## amorphous Al2O3 on amorphous In3GaZn2O8, In vacancy with added 2 H (charge -1; 2.0 Å into the amorphous In3GaZn2O8 from the interface; nearest its centre are H at 1.2 Å, H at 1.3 Å and O at 1.9 Å) in a stack
PBEsol on HSE06 geometries results
remark: atoms' shifts narrowly missed their lab check; one small model of the interface
initial-state In 3d XPS shift produced by the defect at a single atomic site 3.0 Å from its center: -0.24 eV
initial-state In 3d XPS shift produced by the defect at a single atomic site 3.1 Å from its center: -0.41 eV
initial-state In 3d XPS shift produced by the defect at a single atomic site 3.3 Å from its center: -0.03 eV
initial-state Al 2p XPS shift produced by the defect at a single atomic site 3.4 Å from its center: -0.09 eV
initial-state In 3d XPS shift produced by the defect at a single atomic site 3.5 Å from its center: -0.42 eV
initial-state ΔBE(Zn 2p) due to the defect (single atom, lower ΔBE of 2 site types 3.5 Å from defect center): -0.26 eV

## amorphous Al2O3 film on amorphous InGa3Zn2O8, O vacancy (charge 0; 6.5 Å into the amorphous InGa3Zn2O8 from the interface; nearest its centre are Zn at 1.5 Å, Ga at 1.6 Å and O at 2.3 Å) in a stack
PBEsol on HSE06 geometries results
remark: atoms' shifts narrowly missed their lab check; one small model of the interface
initial-state In 3d XPS shift produced by the defect at a single atomic site 2.9 Å from its center: 0.37 eV
initial-state O 1s XPS shift produced by the defect at a single atomic site 3.0 Å from its center: -0.63 eV
initial-state O 1s XPS shift produced by the defect at a single atomic site 3.1 Å from its center: 0.10 eV
initial-state Zn 2p XPS shift produced by the defect at a single atomic site 3.2 Å from its center: -0.04 eV
defect-induced O 1s core-level binding energy shift (initial-state approximation, mean of 2 atoms at 3.2 Å from the defect centre): 0.14 eV
initial-state Ga 2p XPS shift produced by the defect at a single atomic site 3.2 Å from its center: -0.08 eV